| Formula | Symmetry | Functional | Result |
|---|---|---|---|
| LiAuBr2 | R-3m | GW (G0W0 from r²SCAN) | computed smallest direct gap 5.275 eV |
| La<sub>2</sub>Al | Pnma | BLYP | computed band gap 0.0 eV |